Computed values

[r2SCAN-D4//ωB97X-D3(BJ)] the gas-phase dissociative ionization e⁻ + MgEtCl → MgCl⁺ + C2H5 + 2 e⁻ (remark: not checked against measurements): thermochemical threshold E_th(0 K) = 9.89 eV
[r2SCAN+rVV10] α-cristobalite SiO2(101) terminated by 4.9 non-geminal single silanol groups per nm², reaction Ga-O-H* + HfCl4 → Ga-O-HfCl3* + HCl (next cycle's ligand exchange; following O-H* + GaMe3 → O-GaMe2* + CH4 and then O-GaMe2* + H2O → O-GaMe(OH)* + CH4 and then O-GaMe(OH)* + H2O → O-Ga(OH)2* + CH4; the grafted Ga is bonded to one O and one OH of the surface), periodic surface cell, 1.63 nm²: Hf–O distance for the bond formed in the reaction, in the product = 1.89 Å
[CCSD(T)//ωB97X-D3(BJ)] the gas-phase dissociative ionization e⁻ + PO2(OH) → PO2⁺ + OH + 2 e⁻ (remark: not checked against measurements): thermochemical threshold E_th(0 K) = 15.23 eV
[ωB97X-D3(BJ)] conversion of Rh(acac)(CO) to RhH(acac)(NH2)(CO) by vapor-phase oxidative addition of NH3, acac: acetylacetonate (remark: a species has a lower, rearranged form): ΔS of reaction at 1 bar and 298 K = -150.8 J/(mol K), ΔZPVE from reactants to products = 1.8 kJ mol⁻¹
[r2SCAN+rVV10] polar orthorhombic (Pca21) HfO2 with Si on 6.25% of the cation sites, (001) film at +1% biaxial strain, one quasi-random Hf30Si2O64 cell (remark: not checked against measurements; the polar phase is strongly distorted): average clamped static dielectric constant = 24.1, ε_⊥ (static, normal to the film plane, fixed strain) = 26.4, average ion-clamped dielectric constant ε_∞ = 4.62, static k value along the long a-axis at fixed strain = 18.6, strain-clamped static dielectric constant ε_bb = 27.4, polar-axis (c) static dielectric constant, strain-clamped = 26.4
[r2SCAN+rVV10] Si(111):CH3 (one CH3 bound to each first-layer Si), etch step (*Si)3Si(CH3) + H2O(g) + H2O(g) → (*Si)3Si(OH) + CH4(g) + H2O(g) (H2O replacing CH3, with a second H2O as the proton's relay), supercell cross-section 1.15 nm² (remark: this method missed its lab check on barriers): E(TS) − E(adsorbed reactants) = 3.22 eV, energy of the transition state with respect to the infinitely separated reactants = 2.71 eV, reverse activation barrier with respect to the adsorbed final state = 4.07 eV
[r2SCAN+rVV10] TiO2(101) (anatase, initially bare) after HCl adsorption to a surface coverage of 5.2 per square nanometer, reaction HCl(g) → HCl(surface, split or whole), 1.16 nm^2 surface supercell (remark: not checked against measurements): integral reaction energy at this coverage, averaged from zero coverage = -1.28 eV, average ΔE of reaction over the coverage range from 3.4 per nm² to the present coverage = -1.38 eV
[ωB97M-V//ωB97X-D3(BJ)] gas-phase dissociative ionization e⁻ + HfCp2(OH)2 → HfCp2(OH)⁺ + OH + 2 e⁻ (remark: not checked against measurements): thermochemical threshold E_th(0 K) = 10.31 eV
[RPBE ΔSCF on r2SCAN+rVV10 geometries] (2×2) phase of fcc-site O on Ir(111) at 1/4 ML coverage, C atom (bonded to 3 H and N; one of 8 alike) of intact adsorbed Ti(NMe2)4, areal coverage of 0.98 per square nanometer (remark: its lab check passed, but had no case like this; partly dissociated, with a bond stretched by over 18%): E_B(C 1s) (E_F = 0, calibrated to one experimental line) = 284.59 eV
[r2SCAN+rVV10//rev-vdW-DF2] the reaction SiH2Cl2* → SiH2Cl* + Cl* on Si-terminated NiSi2(111) (remark: the same calculation in rev-vdW-DF2 missed its lab check): activation energy (E_a) relative to the adsorbed reactant state = 0.68 eV, energy of the activated complex relative to the reactant in the gas phase = 0.31 eV
[rev-vdW-DF2] reaction Ti(CH2)* → Ti* + CH2* on Si-terminated TiSi(210) (axes b < c < a) (remark: this method puts whole depositions too far uphill): energy change of the surface reaction, each species adsorbed on its own = 0.35 eV
[r2SCAN+rVV10] one Co atom on free-standing monolayer 1H-WS2 with one S vacancy in the upper face, where it lands from above, in a periodic sheet of 80 atoms: HOMO energy relative to the vacuum level on the atom's side = -5.37 eV, E_LUMO − E_vac (atom side) = -4.27 eV
[HSE06] zinc-blende SiGe (F-43m), Hg on Si's site, an ordered alloy, in its lowest form at each charge (remark: not checked against measurements): double acceptor level (−/2−) above E_v = 0.63 eV, linear pressure coefficient of ε(-1/-2) − E_VBM = 3 meV/GPa, pressure coefficient of E_C − ε(-1/-2) = -20 meV/GPa
[scalar-relativistic MP2] an isolated pair of neutral S and Au atoms, lowest electronic state found, head-on collision, by centre-of-mass energy (remark: not checked against measurements): minimum approach distance at an energy of 1000 eV = 0.599 Å
[PBEsol ΔSCF on r2SCAN+rVV10 geometries] clean (110)-oriented NiAl surface, S atom (bonded to 2 Ni and 2 Al of the surface) of reacted COS (split into CO (on Ni) and S (on Al and Ni)), areal coverage of 1.08 per square nanometer (remark: not checked against measurements; other products may be lower): S 2p3/2 BE shift (after adding the work function of the surface without adsorbates, reference: S attached to C in COS vapor) = -4.26 eV
[RPBE//rev-vdW-DF2] an adlayer of chd on Ru/Si-terminated CsCl-type RuSi(110), 0.97 nm² cell, chd: 1,3-cyclohexadiene (remark: not checked against measurements; a forced packing, past saturation): mean adsorption energy (per adsorbate, negative for favorable adsorption) at a surface density of 4.1 nm⁻² = 1.34 eV
[HSE06-D3(BJ)//r2SCAN+rVV10] amorphous Al2O3 with 7.2 OH/nm², reaction [C5H7O2]* + MoOF4 → F* + [C5H7O2]MoOF3* at a full inhibitor layer of acetylacetone (enol) (bound by Hacac + OH* → C5H7O2* + H2O; 3.6 per nm²), less one molecule per cell,, simulation cell cross-section 1.11 nm² (remark: not checked against measurements; one patch of a glass that a learned potential made; the slab has a lower form): energy of the transition state with respect to the separated reactants = 0.80 eV, E_TS − E_IS, with the adsorbed state as initial state (IS) = 1.96 eV, energy change of reaction from isolated reactants to adsorbed products = 0.02 eV
[r2SCAN] one N atom replacing one O atom in amorphous In-Ga-Zn oxide (In:Ga:Zn atomic ratio 2:3:1), charge +1, as N bonded to an O, with O bonded to Ga at 1.91 Å, In at 2.13 Å, Zn at 2.17 Å, and N bonded to Ga at 1.98 Å, In at 2.13 Å, In at 2.28 Å (remark: a learned potential made the glass): oxygen–nitrogen bond length = 1.529 Å, largest harmonic vibrational wavenumber with only the defect atoms free to move = 849 cm^-1, Bader partial charge on that oxygen = -0.92 e, Bader partial charge on that nitrogen = -0.92 e
[r2SCAN+rVV10] a 5-atom Ru cluster on bare MgO(100), lowest heaped or upright form: shortest Ru-Ru distance in the cluster = 2.24 Å, shortest distance to a surface O atom = 2.18 Å, net atomic charge summed over the cluster, Bader method = -0.51 e, Σm_Hirshfeld over the cluster atoms (spin only) = 7.4 Bohr magnetons, adhesion energy of the cluster to the support, without cluster relaxation energy (positive = attractive) = 4.56 eV
[ωB97X-D3(BJ)] gaseous MoF2Cl2⁺, doublet, cation of: dichlorodifluoromolybdenum: zero-point energy correction = 0.215 eV, ω_min (harmonic) = 117 cm^-1, highest normal-mode frequency (harmonic) = 827 cm^-1
[r2SCAN+rVV10] zinc-blende indium phosphide, Rh_In (remark: this charge state isn't settled): Bader charge on Rh for defect charge state q = 0 = 0.00 e, Bader charge on Rh for defect charge state q = -1 = -0.05 e
[HSE06] w-aluminum nitride, Al_i, minimum-energy configuration at every charge state (remark: not checked against measurements): P_min (q = 0), lowest principal value of the elastic dipole tensor P_ij (P > 0 for expansion) = 12.7 eV, median of the three elastic dipole tensor eigenvalues for the defect with charge 0 (positive when the crystal tends to expand) = 18.3 eV, largest eigenvalue of the defect force-dipole tensor at charge 0 (positive when the defect expands the lattice) = 42.0 eV
[rev-vdW-DF2] CH3 adsorbed on Al/Rh-terminated RhAl(110), cell cross-section 1.01 nm^2 (remark: not checked against measurements): mean adsorption energy (per adsorbate, negative for favorable adsorption) at a surface density of 1.0 nm⁻² = -1.93 eV, mean adsorption energy (per adsorbate, negative for favorable adsorption) at a surface density of 3.0 nm⁻² = -1.90 eV, mean adsorption energy (per adsorbate, negative for favorable adsorption) at a surface density of 4.9 nm⁻² = -1.88 eV, mean adsorption energy (per adsorbate, negative for favorable adsorption) at a surface density of 5.9 nm⁻² = -1.86 eV, mean adsorption energy (per adsorbate, negative for favorable adsorption) at a surface density of 7.9 nm⁻² = -1.80 eV, mean adsorption energy (per adsorbate, negative for favorable adsorption) at a surface density of 8.9 nm⁻² = -1.71 eV
[RPBE] cubic RhSi (rhodium silicide) (P213), substitutional O (O_Rh) in the off-centre configuration (remark: not checked against measurements): defect formation energy relative to the lowest-energy O site at the Rh-rich limit where a native defect becomes spontaneous = 1.42 eV, defect formation energy relative to the lowest-energy O site at the Si-rich limit where a native defect becomes spontaneous = 0.00 eV, ΔE_f relative to the most stable O site (midpoint chemical potentials) = 0.00 eV